Calculated properties

When Br in place of one Si atom 0.6 Å below the Si-terminated hexagonal MoSi2(10-11) surface (Br moves off-site on relaxation) is calculated with BEEF-vdW on rescaled rev-vdW-DF2 geometries (remark: the same calculation in rev-vdW-DF2 missed its lab check on pure metals), the substitutional formation energy E_f (μ_Br from gaseous HBr minus 1/2 H2, μ_Si from bulk solid Si) is -0.33 eV and the impurity segregation energy, E(this site) − E(same site type 4.5 Å deep) is -4.93 eV. We ran r2SCAN+rVV10 on rescaled rev-vdW-DF2 geometries on Ru(10-10) with one top-layer Ru atom replaced by S (remark: the same calculation in rev-vdW-DF2 missed its lab check on pure metals; metastable, as the impurity lies lower away from the site) and found that its reaction energy for substituting S for Ru, consuming H2S(g) and releasing H2(g) and Ru(s) is -1.34 eV and its impurity segregation energy, E(this site) − E(same site type 4.6 Å deep) is -3.45 eV. We ran rev-vdW-DF2 on P substituting for one Nb atom at a depth of 4.6 Å in Nb(110) (remark: this method missed its lab check on pure metals) and found that its E_form(P_Nb) with respect to PH3(g) − 3/2 H2(g) and solid Nb is -1.53 eV. When Ga-substituted CoSi2(111) (Si-terminated, one Si → Ga, site depth 6.1 Å) is calculated with RPBE on rescaled rev-vdW-DF2 geometries (remark: the same calculation in rev-vdW-DF2 missed its lab check on pure metals; the thin clean slab is slightly more stable with its upper planes slid), the E_form(Ga_Si) with respect to GaH3(g) − 3/2 H2(g) and solid Si is -0.49 eV. We ran RPBE on rescaled rev-vdW-DF2 geometries on Br substituting for one Rh atom at a depth of 4.3 Å in Al/Rh-terminated RhAl(110) (remark: the same calculation in rev-vdW-DF2 missed its lab check on pure metals) and found that its substitutional formation energy E_f (μ_Br from gaseous HBr minus 1/2 H2, μ_Rh from bulk solid Rh) is 6.40 eV. When Cu(111) with one top-layer Cu atom replaced by H (H sits at the side of the vacancy, whose formation is included) is calculated with r2SCAN+rVV10 on rescaled rev-vdW-DF2 geometries (remark: the same calculation in rev-vdW-DF2 missed its lab check on pure metals; metastable, as the impurity lies lower away from the site), the substitution energy (H taken from gaseous ½ H2, Cu returned to solid Cu) is 1.05 eV and the impurity segregation energy, E(this site) − E(same site type 4.1 Å deep) is -0.28 eV. We ran RPBE on r2SCAN geometries on Al on W's site in amorphous Ta40W35Si25 (mean over sites) (remark: not checked against measurements; a learned potential made the glass; only 2 sites gave a value) and found that its substitutional formation energy referenced to bulk Al and bulk W is -0.19 eV. We ran r2SCAN+rVV10 on rescaled rev-vdW-DF2 geometries on substitutional Cu on the Ni site 0.7 Å below the Ni-terminated δ-Ni2Si(100) surface (lattice parameters b < a < c) (remark: the same calculation in rev-vdW-DF2 missed its lab check on pure metals; the clean slab may be magnetic) and found that its E_sub (Cu from Cu(s), Ni to FM Ni(s)) is 0.39 eV.